First-principles data

formula, space group, system, method, remark, conduction-band effective mass [m₀], lab value
HfFe2SrO6, R3, +1% biaxial strain in the (0001) plane, PBE, doubtful, 4.74, -
Hf2SrBaO6, P4/mmm, "+1% uniaxial strain along [001], other dimensions held", PBE, -, 0.49, -
Ga8SeS7, P3m1, -, RPBE+D3, -, 0.61, -
BiAgKCsBr6, F-43m, -, PBEsol, -, 0.28, -
Fe2ScAlO6, R3, -, PBE, doubtful, 2.77, -
cubic Rb2SiF6, -, +0.5% uniaxial strain along [001], PBEsol, -, 0.53, -
Li5SbO, F-43m, on the lattice of Li5BiO, PBEsol, -, 0.11, -
2H-WSe2, P63/mmc, +1% uniaxial strain along [1-100], GFN1-xTB (tight binding), doubtful, 0.60, -
wurtzite AlN, P63mc, -0.5% biaxial strain in the (10-10) plane, PBEsol, -, 0.29, -
Hf3CaSr2O9, P4/mmm, -, PBEsol, -, 0.47, -
MoWS2Se2, P-6m2, +1% uniaxial strain along [1-100], LDA, -, 0.60, -
Na6Cl5Br, Cmmm, "-1.5% biaxial strain in the (010) plane, other dimensions held", PBE, -, 0.38, -
BiLi2SbO6, R3, +1.6% biaxial strain in the (0001) plane, PBEsol, -, 0.43, -
brookite TiO2, Pbca, +0.8% biaxial strain in the (010) plane, PBEsol, -, 1.34, "unstrained TiO2 (anatase, I41/amd): electron mass 1 m_e (single crystal)"
MnNiP2S6, C2, -, vdW-DF-C09, doubtful: the gap is so narrow that the bands may be inverted, 1.06, -
GaAl4Sb5, Imm2, +1% uniaxial strain along [010], PBEsol, -, 0.17, -